First-principles data

crystal  case  functional  remark  result
OH-terminated α-cristobalite SiO2(101) with 4.9 OH nm⁻² as single silanols  reaction O-In(NMe2)2* + NH3 → O-In(NH2)(NMe2)* + HNMe2 (co-reactant's ligand exchange; following O-H* + In(NMe2)3 → O-In(NMe2)2* + HNMe2; the grafted In is bonded to one O and one OH of the surface), cell area 1.63 nm²  HSE06-D3(BJ)//r2SCAN+rVV10 with a CCSD(T) cluster correction  r2SCAN+rVV10 missed its lab check on barriers; a barrierless path may exist; a higher saddle may lie on the way; a lower path may exist; the saddle covers only a later part of the step; the saddle covers only part of the step; the starting surface has a lower form  E(TS) − E(adsorbed products) 0.16 eV
CoCl2(10-14)  ligand transfer Cl* + Al(CH3)3 → CH3* + AlCl(CH3)2, which hands CH3 to a top Co atom (originally bonded to 5 Cl), 1.49 nm² cell  rev-vdW-DF2//r2SCAN+rVV10  r2SCAN+rVV10 missed its lab check on barriers; a higher saddle may lie on the way; a lower path may exist; its electronic state is in doubt  reverse reaction barrier with the products still adsorbed 0.91 eV
pristine In0.5Ga0.5As(110) surface  etch step *GaBr2 + Br2(g) → *GaBr2-Br + Br (on 1 As), where Br is shared with In (Br2 splitting its Br-Br bond; once the site has reacted with 2 Br2), 1.46 nm² supercell  ωB97M-V//r2SCAN+rVV10  not checked against measurements; a barrierless path may exist; a higher saddle may lie on the way; a lower path may exist; the alloy is an ordered stand-in; the reference surface relaxed to a lower form; the saddle covers only a later part of the step; the saddle covers only part of the step  backward reaction barrier 0.24 eV
chlorine-passivated Si0.5Ge0.5(100)-2×1 surface with a single Cl bonded to every dimer atom  etch step (*Si)GeCl3 → *SiCl + GeCl2(g) (GeCl2 leaving; once the site has reacted with 2 HCl), Ge site with initial bond lengths Ge–Cl 2.15, 2.15, 2.15 Å and Ge–Si 2.43 Å, 2.15 and 2.43 Å bonds cleaved, 1.22 nm² cell  r2SCAN+rVV10  this method missed its lab check on barriers; includes the strain of a crowded layer; may include the relief of strain in an etched pit; one random arrangement of the alloy  E(TS) − E(adsorbed products) 0.99 eV
otherwise bare InN(10-10)  reaction Mg(C5H5)2(g) + NH2* → NH(MgC5H5)* + C5H6(g) (exchange with a surface group; the two bonds swap partners) at a surface In atom, with an H-terminated N neighbour, 1.61 nm² supercell  RPBE//r2SCAN+rVV10  not checked against measurements; a higher saddle may lie on the way; a lower path may exist; the saddle covers only a later part of the step; the saddle covers only part of the step; the surface rearranged as it relaxed  reverse activation barrier measured from the adsorbed final state 1.19 eV
a Ge dangling bond (backed by two Si and one Ge) near the interface of SiO2 on relaxed Si0.75Ge0.25(001)  0.9 Å into the Si0.75Ge0.25 from interface 1, total charge 0, reaction: Ge• + HF → Ge-F + H  r2SCAN+rVV10  one path at one site in one model; the released atom ends up bonded, not free; the products have a lower arrangement; not checked against measurements  activation energy for the reverse reaction, Ea,r 0.85 eV; reaction energy, ΔE 0.40 eV
hydroxylated anatase TiO2(001) with 4.7 terminal OH/nm²  reaction O-Ti(OiPr)3* + H2O → O-Ti(OH)(OiPr)2* + iPrOH (co-reactant's ligand exchange; following O-H* + Ti(OiPr)4 → O-Ti(OiPr)3* + iPrOH; the grafted Ti is bonded to one O and one OH of the surface), 1.28 nm² supercell  ωB97M-V//r2SCAN+rVV10  r2SCAN+rVV10 missed its lab check on barriers; a higher saddle may lie on the way; a lower path may exist; other bonds change too; the saddle covers only a later part of the step; the saddle covers only part of the step  reverse activation barrier measured from the adsorbed final state 0.08 eV
clean wurtzite ZnO(10-10) surface  reaction Hf(NMe2)4 → Hf(NMe2)3* + NMe2* (dissociative adsorption), 1.34 nm² supercell  HSE06-D3(BJ)//r2SCAN+rVV10  r2SCAN+rVV10 missed its lab check on barriers; a higher saddle may lie on the way; crowded by its periodic images; the saddle covers only a later part of the step; the saddle covers only part of the step  backward reaction barrier 0.11 eV
Si dangling bond backed by three C near the nitrided SiO2/4H-SiC interface on the polar faces  0.7 Å into the 4H-SiC from interface 1, the Si face, (0001), of 4H-SiC against nitrided SiO2, total charge 0, reaction: Si• + H2S → Si-SH + H  HISS  one path at one site in one model; the bonds that change differ from those named; the end is hardly a minimum; not checked against measurements  activation energy for the reverse reaction, Ea,r 0.06 eV; reaction energy, ΔE 0.11 eV
otherwise bare Al0.25Ga0.75N(10-10)  reaction Mg(C5H5)2(g) + NH2* → NH(MgC5H5)* + C5H6(g) (exchange with a surface group; the two bonds swap partners) at a surface Ga atom, with an H-terminated N neighbour, 1.29 nm² supercell  HSE06-D3(BJ)//r2SCAN+rVV10  not checked against measurements; a higher saddle may lie on the way; crowded by its periodic images; one random arrangement of the alloy; the saddle covers only a later part of the step; the saddle covers only part of the step  reverse activation barrier measured from the adsorbed final state 0.64 eV
silicon dangling bond back-bonded to three oxygen atoms near the interface of SiO2 with Si0.5Ge0.5(001) coherently strained to Si  3.6 Å into the amorphous SiO2 from interface 2, total charge 0, reaction: Si-F + H2O → Si-OH + HF  r²SCAN  one path at one site in one model; the products have a lower arrangement; not checked against measurements  activation energy for the reverse reaction, Ea,r 0.63 eV; reaction energy, ΔE 0.64 eV
unsaturated bond on a Ge atom bonded to three other Ge atoms, close to the interface of GeO2 on Ge(111)  1.0 Å into the Ge from interface 1, total charge 0, reaction: Ge• + H2 → Ge-H + H  RPBE  one path at one site in one model; the released atom ends up bonded, not free; may include a change elsewhere in the stack; not checked against measurements  activation energy for the reverse reaction, Ea,r 0.73 eV
pristine TiN(100) surface  reaction W(CO)6 → W(CO)5* + CO* (dissociative adsorption), 1.16 nm² supercell  rev-vdW-DF2//r2SCAN+rVV10  r2SCAN+rVV10 missed its lab check on barriers; a higher saddle may lie on the way; its electronic state is in doubt; the saddle covers only a later part of the step; the saddle covers only part of the step; the saddle may be that of another motion  backward reaction barrier 0.65 eV
ScF3(100) slab at its fivefold-coordinated site  ligand transfer F* + BBr3 → Br* + BFBr2, which hands Br to a top Sc atom (originally bonded to 5 F), 1.62 nm² supercell  HSE06-D3(BJ)//r2SCAN+rVV10  r2SCAN+rVV10 missed its lab check on barriers; a higher saddle may lie on the way; a lower path may exist; the saddle covers only a later part of the step; the saddle covers only part of the step  reverse reaction barrier with the products still adsorbed 0.96 eV
near-interface Si dangling bond (back bonds: 2 Si, 1 O) in SiO2 on Si(001)  1.2 Å into the Si from interface 1, total charge +1, reaction: Si-H + H in a bond of the channel → bare Si + H2  HSE06  one path at one site in one model; this method missed its lab check  activation energy for the reverse reaction, Ea,r 0.76 eV
an O vacancy near the interface of amorphous ZrO2 on amorphous Al2O3  5.2 Å into the amorphous Al2O3 from interface 1, total charge +2, reaction: H in the O vacancy + H on a nearby anion → the vacancy + H2  HISS  one path at one site in one model; the vacancy has moved by the end; the end differs between HSE06 and r2SCAN; not checked against measurements  activation energy for the reverse reaction, Ea,r 3.10 eV; reaction energy, ΔE -2.00 eV
an O vacancy near the interface of HfO2/SiO2 on Si0.75Ge0.25(001) strained to Si  0.7 Å into the amorphous SiO2 from interface 1, the upper (001) face of Si0.75Ge0.25 against SiO2, total charge 0, reaction: Si-Si + HF → Si-F + H-Si  HSE06  one path at one site in one model; the products have a lower arrangement; not checked against measurements  activation energy for the reverse reaction, Ea,r 2.80 eV; reaction energy, ΔE -1.55 eV
hydroxylated rutile SnO2(110), with 4.7 terminal OH and 4.7 bridging OH per nm²  reaction O-In(acac)2* + H2O → O-In(OH)(acac)* + Hacac (co-reactant's ligand exchange; following O-H* + In(acac)3 → O-In(acac)2* + Hacac; the grafted In is bonded to one O and one OH of the surface), 1.29 nm² cell  r2SCAN+rVV10  this method missed its lab check on barriers; a higher saddle may lie on the way; other bonds change too; sensitive to the slab's thickness  reverse activation barrier measured from the adsorbed final state 0.53 eV; effective energy barrier including the desorption step (largest climb from any state to any later state) 1.37 eV
InF3(01-12)  ligand transfer F* + Ga(NMe2)3 → NMe2* + GaF(NMe2)2, which hands NMe2 to a top In atom (originally bonded to 6 F), 1.17 nm² cell  HSE06-D3(BJ)//r2SCAN+rVV10  r2SCAN+rVV10 missed its lab check on barriers; a higher saddle may lie on the way; a lower path may exist; its electronic state is in doubt; the saddle may be that of another motion  energy barrier of the back reaction from an intermediate 0.94 eV
β-Si3N4(0001) surface with 6.0 F atoms and 6.0 NH groups per nm²  etch step (*N)2SiF2 + HCl(g) → (*N)SiClF2 + *NH (HCl breaking the Si-N back bond; once the site has reacted with 1 HF; the site also has a dative bond to *NH2), cell area 1.50 nm²  HSE06-D3(BJ)//r2SCAN+rVV10  r2SCAN+rVV10 missed its lab check on barriers; other bonds change too  ΔE‡_rev 2.90 eV
amorphous Si2N2O with NH2, OH and NH surface densities of 1.7, 3.4 and 3.4 nm⁻², respectively  etch step (*N)(*O)2Si(NH2) + HF(g) + HF(g) → (*N)(*O)2SiF + HF(g) + NH3(g) (HF replacing NH2, with a second HF as the proton's relay), at the Si atom initially bonded to two O (1.63, 1.64 Å) and two N (1.71, 1.72 Å), 1.71 Å bond cleaved, 1.18 nm² surface cell  RPBE//r2SCAN+rVV10  r2SCAN+rVV10 missed its lab check on barriers; a higher saddle may lie on the way; its edge-sharing tetrahedra may be unusually reactive; one patch of a glass that a learned potential made; one site of one small amorphous model; the saddle covers only a later part of the step; the saddle covers only part of the step; the surface is metastable, as it has a lower form  E(TS) − E(adsorbed products) 0.94 eV
an In dangling bond (backed by two As and two O) near the interface of Al2O3 on In-terminated InAs(001)  1.0 Å into the InAs from interface 1, the upper cation-terminated (001) face of InAs against Al2O3, total charge 0, reaction: In• + H2O → In-OH + H  RPBE  one path at one site in one model; the released atom ends up bonded, not free; the climb out of an intermediate well exceeds this barrier; more than one step, with one saddle converged; no saddle lies above both ends; not checked against measurements  activation energy for the reverse reaction, Ea,r 0.00 eV
fluorine-terminated silicon (110) with one Si-F bond per top-layer atom  etch step (*Si)(*SiF)SiF2 + F2(g) → (*Si)SiF3 + *SiF2 (F2 breaking the Si-Si chain bond; once the site has reacted with 1 F2), cell area 1.25 nm²  r2SCAN+rVV10  this method missed its lab check on barriers; a ligand bridges two atoms, which the equation doesn't show; a lower path may exist; for an etchant aimed at that atom, though a free one may go elsewhere; the molecule's second half may instead land elsewhere or escape  ΔE‡_rev 7.08 eV
threefold-coordinated In atom (two As neighbors, one O neighbor, one dangling bond) near the HfO2/In-terminated InAs(001) interface  0.3 Å into the InAs from interface 1, the upper cation-terminated (001) face of InAs against HfO2, total charge 0, reaction: among the atoms of In• + HF, a step that breaks As-In and F-H and forms As-H  HSE06  one path at one site in one model; a more direct path may be much lower; not checked against measurements  activation energy for the reverse reaction, Ea,r 0.85 eV